## HfAl5 (space group Cmmm)
GGA-PBEsol results
calculated band-gap energy: 0.00 eV